Computed values

r2SCAN+rVV10//rev-vdW-DF2 predicts that the reaction HCO(a) → CO(a) + H(a) on RhSi(011) in the MnP structure with Si termination (axes b < a < c) (remark: the same calculation in rev-vdW-DF2 missed its lab check) has a transition-state energy relative to the adsorbed reactant of 0.89 eV. r2SCAN+rVV10 gives initially bare α-quartz SiO2(0001), closed by siloxane bridges, after adsorbing 2.8 HBr per nm² (1.44 nm² cell) (remark: a rebuilt layer, which a real surface needn't reach) a ⟨q_Bader⟩, added Br, CN_Si = 1 of -0.73 e and a d_Br-Si (avg.), added Br bound to 1 Si of 2.181 angstrom.